Simulation summary

zinc-blende indium phosphide (F-43m, #216), S_P defect, defect charge of +1 by r2SCAN → distance of the sulfur atom from its nominal lattice position 0.00 angstrom